tetragonal Lu2Sc2Cu4O4Se3S (I4mm, tetragonal)
functional: PBEsol
remark: doubtful
electron effective mass: 0.26 electron masses

Sc4AsSe4 (I4/m)
functional: PET-OMAD-S (machine-learned potential)
elastic constant C44: 30.80 GPa
Poisson's ratio (Hill average): 0.227
longitudinal speed of sound in a polycrystal: 4.967 km/s
transverse speed of sound in a polycrystal: 2.950 km/s
elastic Debye temperature: 349.4 K

alpha-FeSO4, V_O^{0} defect (2-fold site), 36 atoms/cell
functional: PBEsol+DMFT
largest lasting moment of a d shell in the paramagnet: 3.883 μB
largest instantaneous moment of a d shell: 3.899 μB

monoclinic Co2PdNi3 (C2/m, monoclinic)
functional: r²SCAN+rVV10
magnetic moment: 1.06 μB per atom